Compound, Symmetry, Theory, Theoretical least direct gap with spin-orbit coupling [eV]
monoclinic Li₂PbThS₄, P2/m, r2SCAN meta-GGA, 2.09